Computed values

Task: estimate the PBEsol result for O substituting for N (site 4 of 8) in Ge3Si3N8 (Pm) (12.5% O).
Answer: total spin moment per cell 0.999 Bohr magnetons and largest atomic spin magnetic moment 0.317 Bohr magnetons

Task: estimate the rVV10 result for a neutral missing Co atom (v_{Co}) in CoCl2 (C2/m, monoclinic) (36-atom supercell, Co-rich conditions).
Answer: E_f 1.30 eV

Q: What does PBE give for CaHfO2Te (I4mm, tetragonal)?
A: The formation energy per atom is -2.59 eV atom⁻¹.

Task: estimate the r2SCAN result for a C40 TaSi2(0001) slab (P6422, hexagonal) (film 6.6 angstroms in thickness) (remark: doubtful: it includes the strain energy of another functional's geometry).
Answer: surface energy γ 2.48 J/m2